DFT results

crystal & system & functional & total spin population on the C atoms [electrons] & total spin population on the Si atoms [electrons] & total spin population on the V atoms [electrons] \\
\hline
4H-SiC & complex formed by a Si-on-C antisite and vanadium substituting for Si, 4H polytype, charge 0, spin 1/2, on the quasi-cubic site of C and the quasi-cubic site of Si, about C1 symmetry & PBEsol on HSE06 geometries & 0.09 & 0.12 & 0.79 \\